{"formula": "InAl3P4", "sg": "P3m1", "case": "(11-20) surface, 7.9 Å film", "xc": "PBE", "mean nearest-neighbour (NN) spacing [angstrom]": 2.368, "vertical distance between the film's topmost and bottommost nuclei [angstrom]": 6.771, "min. internuclear distance [angstrom]": 2.313}
{"formula": "W2GeSi3(010) slab", "sg": "Amm2, no. 38", "case": "9.1 Å film", "xc": "PBEsol", "mean nearest-neighbour (NN) spacing [angstrom]": 2.531, "vertical distance between the film's topmost and bottommost nuclei [angstrom]": 7.357, "min. internuclear distance [angstrom]": 2.492}
{"formula": "FeB-type TiSi(010) slab", "sg": "Pnma, no. 62", "case": "5.4 Å film", "xc": "PBEsol", "mean nearest-neighbour (NN) spacing [angstrom]": 2.432, "vertical distance between the film's topmost and bottommost nuclei [angstrom]": 3.861, "min. internuclear distance [angstrom]": 2.362}
{"formula": "Pd", "case": "(111) film, about 13 Å thick, with Pt for the outermost Pd", "xc": "PBEsol", "mean nearest-neighbour (NN) spacing [angstrom]": 2.734, "thickness between the outermost atoms [angstrom]": 11.24, "nearest-neighbour separation between a substitutional atom and the host film [angstrom]": 2.772}
{"formula": "AlIn2Sb2As(100) slab", "sg": "Imm2, no. 44", "case": "8.8 Å film", "xc": "PBEsol", "mean nearest-neighbour (NN) spacing [angstrom]": 2.587, "vertical distance between the film's topmost and bottommost nuclei [angstrom]": 7.370, "min. internuclear distance [angstrom]": 2.449}
{"formula": "tetragonal ZrOS", "sg": "P4/nmm", "case": "(100) surface, 5.4 Å film", "xc": "r²SCAN", "mean nearest-neighbour (NN) spacing [angstrom]": 2.279, "vertical distance between the film's topmost and bottommost nuclei [angstrom]": 4.976, "min. internuclear distance [angstrom]": 2.017}
{"formula": "B20 CoSi(001) slab", "sg": "P213, no. 198", "case": "8.8 Å film", "xc": "PBEsol", "mean nearest-neighbour (NN) spacing [angstrom]": 2.286, "vertical distance between the film's topmost and bottommost nuclei [angstrom]": 7.280, "min. internuclear distance [angstrom]": 2.265}
{"formula": "Hg", "sg": "Im-3m", "case": "(001) surface, 7.6 Å film", "xc": "PBE", "mean nearest-neighbour (NN) spacing [angstrom]": 3.512, "vertical distance between the film's topmost and bottommost nuclei [angstrom]": 6.670, "min. internuclear distance [angstrom]": 3.512}
{"formula": "GaSb", "case": "(100) slab, about 11 Å thick, with As for the outermost Sb", "xc": "rev-vdW-DF2", "mean nearest-neighbour (NN) spacing [angstrom]": 2.781, "thickness between the outermost atoms [angstrom]": 8.965, "nearest-neighbour separation between a substitutional atom and the host film [angstrom]": 2.711}
{"formula": "GaIn2As2Sb(010) slab", "sg": "Imm2, no. 44", "case": "12.9 Å film", "xc": "r²SCAN", "mean nearest-neighbour (NN) spacing [angstrom]": 2.557, "vertical distance between the film's topmost and bottommost nuclei [angstrom]": 11.09, "min. internuclear distance [angstrom]": 2.466}
{"formula": "Al2PtCo(110) slab", "sg": "P4/mmm, no. 123", "case": "4.2 Å film", "xc": "PBE", "mean nearest-neighbour (NN) spacing [angstrom]": 2.510, "vertical distance between the film's topmost and bottommost nuclei [angstrom]": 2.239, "min. internuclear distance [angstrom]": 2.476}
{"formula": "AlGaNP(11-20) slab", "sg": "P3m1, no. 156", "case": "7.0 Å film", "xc": "PBEsol", "mean nearest-neighbour (NN) spacing [angstrom]": 2.019, "vertical distance between the film's topmost and bottommost nuclei [angstrom]": 6.397, "min. internuclear distance [angstrom]": 1.801}
{"formula": "NbTaTe8(100) slab", "sg": "P422, no. 89", "case": "13.3 Å film", "xc": "PBE", "mean nearest-neighbour (NN) spacing [angstrom]": 2.900, "vertical distance between the film's topmost and bottommost nuclei [angstrom]": 10.76, "min. internuclear distance [angstrom]": 2.865}
{"formula": "vacancy-ordered double perovskite SnRb2Br6(111) slab", "case": "12.7 Å film", "xc": "PBE", "mean nearest-neighbour (NN) spacing [angstrom]": 2.890, "vertical distance between the film's topmost and bottommost nuclei [angstrom]": 9.409, "min. internuclear distance [angstrom]": 2.637}
{"formula": "NiFe2(0001) slab", "sg": "P-3m1, no. 164", "case": "12.1 Å film", "xc": "PBEsol", "mean nearest-neighbour (NN) spacing [angstrom]": 2.372, "vertical distance between the film's topmost and bottommost nuclei [angstrom]": 11.10, "min. internuclear distance [angstrom]": 2.292}
{"formula": "B2 CdCa(110) slab", "case": "10.7 Å film", "xc": "PBEsol", "mean nearest-neighbour (NN) spacing [angstrom]": 3.186, "vertical distance between the film's topmost and bottommost nuclei [angstrom]": 8.260, "min. internuclear distance [angstrom]": 3.164}
{"formula": "Sn2GeSe6", "sg": "R-3, no. 148", "case": "2D sheet, 3 layers", "xc": "PBE+D3(BJ)", "mean nearest-neighbour (NN) spacing [angstrom]": 2.618, "thickness between the outermost atoms [angstrom]": 15.07, "average layer-to-layer distance [angstrom]": 5.970}
{"formula": "φ-In2Ag(101) slab", "case": "6.7 Å film", "xc": "PBE", "mean nearest-neighbour (NN) spacing [angstrom]": 2.893, "vertical distance between the film's topmost and bottommost nuclei [angstrom]": 5.239, "min. internuclear distance [angstrom]": 2.851}
{"formula": "PdBa2O3(100) slab", "sg": "Immm, no. 71", "case": "3.9 Å film", "xc": "PBE", "mean nearest-neighbour (NN) spacing [angstrom]": 2.213, "vertical distance between the film's topmost and bottommost nuclei [angstrom]": 2.660, "min. internuclear distance [angstrom]": 2.082}
{"formula": "MoWSi4(100) slab", "sg": "Cmmm, no. 65", "case": "9.1 Å film", "xc": "PBEsol", "mean nearest-neighbour (NN) spacing [angstrom]": 2.531, "vertical distance between the film's topmost and bottommost nuclei [angstrom]": 6.823, "min. internuclear distance [angstrom]": 2.501}
{"formula": "Na4SSe", "sg": "P4/mmm", "case": "(101) surface, 11.5 Å film", "xc": "r²SCAN", "mean nearest-neighbour (NN) spacing [angstrom]": 2.827, "vertical distance between the film's topmost and bottommost nuclei [angstrom]": 9.400, "min. internuclear distance [angstrom]": 2.783}
{"formula": "TiAg2BaSe4(001) slab", "sg": "I222, no. 23", "case": "8.4 Å film", "xc": "PBEsol", "mean nearest-neighbour (NN) spacing [angstrom]": 2.549, "vertical distance between the film's topmost and bottommost nuclei [angstrom]": 7.117, "min. internuclear distance [angstrom]": 2.391}
{"formula": "FeC2N2Te2", "sg": "C2/m", "case": "sheet, 2 layers", "xc": "rev-vdW-DF2", "remark": "doubtful", "mean nearest-neighbour (NN) spacing [angstrom]": 1.529, "thickness between the outermost atoms [angstrom]": 9.384, "average layer-to-layer distance [angstrom]": 6.156}
{"formula": "In3P2Sb(11-20) slab", "sg": "P3m1, no. 156", "case": "4.3 Å film", "xc": "PBEsol", "mean nearest-neighbour (NN) spacing [angstrom]": 2.539, "vertical distance between the film's topmost and bottommost nuclei [angstrom]": 3.246, "min. internuclear distance [angstrom]": 2.485}